Computed values

- Hf<sub>4</sub>PdAg (space group P4/mmm), (001) face: r2SCAN surface energy 1.48 J/m2